Simulation summary

At the r²SCAN ΔSCF level, the C-Al pair (C_N–Al_B) in h-boron nitride (at the measured lattice, charge +1, atom: Al with 3 N at 1.78 to 1.98 Å and 1 C at 1.91 Å, part of the defect) (remark: such values missed their lab check, which had only other elements) shows a core-level Al 2p binding-energy shift (relative to Al on B's site at charge 0) of 1.38 eV, an initial-state part of the Al 2p shift (relative to Al on B's site at charge 0) of 1.73 eV and a final-state (screening) part of the Al 2p shift (relative to Al on B's site at charge 0) of -0.35 eV.
According to r²SCAN ΔSCF, an Al atom (bonded to 1 O at 1.84 Å and 8 Ti at 2.67 to 3.21 Å; bonded to the added O; 4.1 Å into the electrode from the electrode's outer plane) at interstitial O (4.0 Å into the electrode from the electrode's outer plane) in a stack of Ti3AlC(001)/a-HfO2/Ti3AlC(001) MIM structure (remark: atoms' shifts narrowly missed their lab check; one small model of the interface; the stack's own moments are left out; the frozen core made Al's shifts 12% off in test molecules) has a core-level Al 2p binding-energy shift (relative to the mean line inside the electrode without the defect) of 0.49 eV.
According to HSE06 ΔSCF, an Al atom (bonded to 1 H at 1.76 Å and 4 N at 1.93 to 2.00 Å; bonded to the added H; 1.6 Å into the Al0.25Ga0.75N from the interface at the Ga face (0001) of GaN) at interstitial H (charge -1; 2.3 Å into the Al0.25Ga0.75N from the interface at the Ga face (0001) of GaN) in a stack of coherently strained Al0.25Ga0.75N on GaN(0001) (remark: atoms' shifts narrowly missed their lab check; one small model of the interface; the alloy is an ordered stand-in; the frozen core made Al's shifts 12% off in test molecules) has a core-level Al 2p binding-energy shift (relative to the same atom without the defect) of -0.65 eV.
At the r²SCAN ΔSCF on HSE06 geometries level, an Al atom (bonded to 4 O at 1.70 to 1.84 Å; 2.6 Å from the defect's centre; 4.4 Å into the amorphous Al2O3 from the interface) at an O vacancy (charge +2; 5.1 Å into the amorphous Al2O3 from the interface) in a stack of a-HfO2 on a-Al2O3 (remark: atoms' shifts narrowly missed their lab check; one small model of the interface; includes a wider rearrangement of the stack; the frozen core made Al's shifts 12% off in test molecules) shows a core-level Al 2p binding-energy shift (relative to the same atom without the defect) of 1.54 eV.
According to HSE06 ΔSCF, an Al atom (bonded to 5 O at 1.80 to 1.90 Å; 3.4 Å from the defect's centre; 4.0 Å into the amorphous Al2O3 from the interface) at an O vacancy (charge 0; 1.9 Å into the amorphous Al2O3 from the interface) in a stack of amorphous Al2O3 film on a β-Ga2O3(-201) substrate (remark: atoms' shifts narrowly missed their lab check; one small model of the interface; the glass has partly ordered; the frozen core made Al's shifts 12% off in test molecules) has a core-level Al 2p binding-energy shift (relative to the mean line inside the amorphous Al2O3 without the defect) of -0.38 eV.
At the PBEsol ΔSCF on HSE06 geometries level, an Al atom (bonded to 4 O at 1.73 to 1.80 Å; 3.3 Å from the defect's centre; 2.2 Å into the amorphous Al2O3 from the interface) at an O vacancy (charge 0; 1.2 Å into the amorphous Al2O3 from the interface) in a stack of amorphous Al2O3 on amorphous InGa3Zn2O8 (remark: atoms' shifts narrowly missed their lab check; one small model of the interface; includes a wider rearrangement of the stack; atoms move off their sites; the frozen core made Al's shifts 12% off in test molecules) shows a core-level Al 2p binding-energy shift (relative to the mean line inside the amorphous Al2O3 without the defect) of -0.26 eV, an initial-state part of the Al 2p shift (relative to the mean line inside the amorphous Al2O3 without the defect) of -0.18 eV and a final-state (screening) part of the Al 2p shift (relative to the mean line inside the amorphous Al2O3 without the defect) of -0.08 eV.
At the r²SCAN ΔSCF on HSE06 geometries level, an Al atom (bonded to 5 O at 1.80 to 2.08 Å; 1.9 Å from the defect's centre; 2.9 Å into the amorphous Al2O3 from the interface at the Ga face (0001) of Al0.25Ga0.75N) at an O vacancy (charge 0; 3.0 Å into the amorphous Al2O3 from the interface at the Ga face (0001) of Al0.25Ga0.75N) in a stack of Al2O3 on Al0.25Ga0.75N(0001) (remark: atoms' shifts narrowly missed their lab check; one small model of the interface; the glass has partly ordered; the frozen core made Al's shifts 12% off in test molecules; includes this model's interface dipole) shows a core-level Al 2p binding-energy shift (relative to the mean line inside the Al0.25Ga0.75N without the defect) of -0.07 eV.
According to HSE06 ΔSCF, an Al atom (bonded to 1 H at 1.61 Å and 4 O at 1.83 to 1.99 Å; bonded to the added H; 4.7 Å into the amorphous Al2O3 from the interface at the Ga face (0001) of GaN) at interstitial H (charge -1; 4.2 Å into the amorphous Al2O3 from the interface at the Ga face (0001) of GaN) in a stack of Al2O3/GaN(0001) interface (remark: atoms' shifts narrowly missed their lab check; one small model of the interface; the glass has partly ordered; the frozen core made Al's shifts 12% off in test molecules) has a core-level Al 2p binding-energy shift (relative to the mean line inside the amorphous Al2O3 without the defect) of -1.05 eV.